Simulation summary

crystal, space group, system, functional, remark, density of states N(E) averaged over approximately EF ± 0.2 eV [states/eV per atom]
Sc5Pd4Zn, P4/mmm, "(110) surface, 9.2 Å film", PBEsol, doubtful, 0.683